At the PET-OMat-S (machine-learned potential) level, Heusler Co2MnSn (biaxial ε∥ = +1.5%, (001) plane) shows an energy relative to the unstrained cell of 3.916 meV/atom and a mean in-plane stress, positive in tension of 3.095 GPa. At the rigid-ion Morse (force field) level, monoclinic monocalcium aluminate in #11 (uniaxially strained by +1.2% along [100]) shows an energy relative to the unstrained cell of 1.472 meV/atom and a uniaxial stress, positive in tension of 3.805 GPa. At the GFN1-xTB (tight binding) level, γ-silicon nitride in #227 (uniaxially strained by +1.6% along [001]) shows an energy relative to the unstrained cell of 2.836 meV/atom and a uniaxial stress, positive in tension of 6.284 GPa. According to r2SCAN, ZB indium phosphide (under +2.4% shear between [110] and [001]) has an energy relative to the unstrained cell of 2.124 meV/atom and a shear stress of 1.101 GPa. At the r2SCAN level, rhombohedral B2PSb in #160 (uniaxially strained by +1% along [0001]) shows an energy relative to the unstrained cell of 1.419 meV/atom and a uniaxial stress, positive in tension of 3.122 GPa. According to r2SCAN, orthorhombic Cl3K2Tl in #71 (biaxial ε∥ = +0.5%, (100) plane) has an energy relative to the unstrained cell of 0.165 meV/atom and a mean in-plane stress, positive in tension of 0.165 GPa. According to PBEsol, chalcopyrite copper indium telluride (under +3.6% shear between [110] and [001]) has an energy relative to the unstrained cell of 3.306 meV/atom and a shear stress of 1.005 GPa. According to PET-MAD-S 1.6 (machine-learned potential), orthorhombic NbO5V in #31 (biaxial ε∥ = +0.8%, (001) plane) has an energy relative to the unstrained cell of 0.751 meV/atom and a mean in-plane stress, positive in tension of 1.105 GPa. At the LDA level, cristobalite-type BAsO4 in I-4 (+1.2% biaxial strain in the (110) plane) shows an energy relative to the unstrained cell of 1.198 meV/atom and a mean in-plane stress, positive in tension of 1.486 GPa. At the MACE-MPA-0 (machine-learned potential) level, LuCuO2 in R-3m (+2% biaxial strain in the (10-10) plane, other dimensions held) shows an energy relative to the unstrained cell of 11.62 meV/atom and a mean in-plane stress, positive in tension of 6.074 GPa. At the GFN1-xTB (tight binding) level, tetragonal ordered Ga0.2Al0.8P in #82 (biaxial ε∥ = +1.6%, (001) plane) shows an energy relative to the unstrained cell of 3.208 meV/atom and a mean in-plane stress, positive in tension of 1.492 GPa. At the MACE-MPA-0 (machine-learned potential) level, L12 TiIr3 in Pm-3m (+1% biaxial strain in the (111) plane) shows an energy relative to the unstrained cell of 5.757 meV/atom and a mean in-plane stress, positive in tension of 6.154 GPa. According to PBEsol, chalcopyrite silver aluminium sulfide in #122 (uniaxial ε_[001] = +2%, ε⊥ = 0) has an energy relative to the unstrained cell of 2.257 meV/atom and a uniaxial stress, positive in tension of 1.736 GPa. According to r2SCAN+D3(BJ), Te2Se in P63mc (+3% uniaxial strain along [1-100], other dimensions held) has an energy relative to the unstrained cell of 5.507 meV/atom and a uniaxial stress, positive in tension of 1.896 GPa. At the MS1 level, cubic silicon in #206 ((111) biaxial strain, ε∥ = +1%, ε⊥ = 0) shows an energy relative to the unstrained cell of 2.641 meV/atom and a mean in-plane stress, positive in tension of 2.306 GPa. According to PBEsol, monoclinic Ga2MgSe2Te2 in #5 (biaxial ε∥ = -1%, (100) plane) has an energy relative to the unstrained cell of 0.902 meV/atom and a mean in-plane stress, positive in tension of -0.522 GPa. At the PBEsol level, tetragonal zirconium germanate in #141 (biaxial ε∥ = -1%, (001) plane) shows an energy relative to the unstrained cell of 2.571 meV/atom and a mean in-plane stress, positive in tension of -3.560 GPa. According to PBEsol, trigonal ordered ZnS0.5Te0.5 in #156 (uniaxially strained by -1.5% along [0001]) has an energy relative to the unstrained cell of 2.008 meV/atom and a uniaxial stress, positive in tension of -1.547 GPa. At the PBEsol level, trigonal ordered Sn0.25Ge0.125Si0.625 in #156 ((0001) biaxial strain, ε∥ = +1.6%, ε⊥ = 0) shows an energy relative to the unstrained cell of 6.306 meV/atom and a mean in-plane stress, positive in tension of 2.616 GPa. At the r2SCAN level, rhombohedral ordered Ga0.5Al0.5N in #166 (uniaxially strained by +2.4% along [11-20]) shows an energy relative to the unstrained cell of 7.247 meV/atom and a uniaxial stress, positive in tension of 10.64 GPa. At the MEAM (force field) level, w-aluminum nitride (under +3% shear between [1-100] and [11-20]) shows an energy relative to the unstrained cell of 1.705 meV/atom and a shear stress of 1.594 GPa. According to PBEsol, tetragonal BrCl3CsMgRb in #107 (biaxial ε∥ = +1%, (001) plane) has an energy relative to the unstrained cell of 0.742 meV/atom and a mean in-plane stress, positive in tension of 0.442 GPa. According to PBEsol, rhombohedral ordered Mg0.2Cd0.8S in #160 (biaxial ε∥ = -1.2%, (11-20) plane) has an energy relative to the unstrained cell of 1.923 meV/atom and a mean in-plane stress, positive in tension of -1.051 GPa. At the SevenNet-l3i5 (machine-learned potential) level, SnSi3 in R3m (-0.8% biaxial strain in the (0001) plane) shows an energy relative to the unstrained cell of 1.184 meV/atom and a mean in-plane stress, positive in tension of -0.993 GPa.